DFT results

formula	symmetry	system	theory	calculated smallest direct gap [eV]
InGaSe2	R3m	sheet, 1 layer	HSE06@PBE	2.429